Task: estimate the LDA result for the (110) facet of delta′-dititanium nitride (7.3 Å thick layer).
Answer: workfunction 2.9 eV